Computed values

BaCu4Se3 (Cmcm), As substituting for Se (6-fold site), 1 in 12; DFT-PBEsol; ΔE_sub 0.58 eV
NbC (P6_3/mmc), vanadium-on-Nb substitution (site 1 of 2), 1 in 24; r²SCAN+SOC; ΔE_sub 0.75 eV
MgBi4O8 (P1), As-on-Bi substitution (site 3 of 4), 1 in 8; r²SCAN+D3(BJ)-ATM; ΔE_sub -2.42 eV
Pd2In3 (P-3m1), Cu substituting for In (11-fold site), 1 in 18; DFT-PBEsol (remark: doubtful); ΔE_sub 0.91 eV
L12 MnNi3 (Pm-3m), Ru substituting for Ni, 1 in 24; MACE-MPA-0 (machine-learned potential); ΔE_sub 0.58 eV
SrY2F8 (P4/mmm), Cl substituting for F, 1 in 24; DFT-r2SCAN; ΔE_sub 2.55 eV
CaTi2O4-type MgAl2O4, As-on-O substitution (next to 4 Al), 1 in 40; SevenNet-0 (machine-learned potential); ΔE_sub 10.42 eV
ordered LaAs0.8Sb0.2 (Immm), Te-on-As substitution (site 1 of 2), 1 in 12; DFT-HSE06 (remark: doubtful: it includes the strain energy of another functional's geometry); ΔE_sub -0.74 eV
Sc3VRu4 (P4/mmm), Mg-on-Sc substitution (14-fold site), 1 in 12; optB88-vdW (remark: doubtful: it includes the strain energy of another functional's geometry); ΔE_sub 1.51 eV
HfRh4Zn2Al (P4/mmm), Ge-on-Al substitution, 1 in 4; DFT-PBEsol; ΔE_sub 0.62 eV
antiperovskite Mn4N (Pm-3m), In-on-Mn substitution (12-fold site), 1 in 32; PET-OMat-S (machine-learned potential); ΔE_sub 0.18 eV
epsilon-Fe5Al8, Zn-on-Al substitution (11-fold site), 1 in 16; DFT-HSE06 (remark: doubtful: it includes the strain energy of another functional's geometry); ΔE_sub 0.07 eV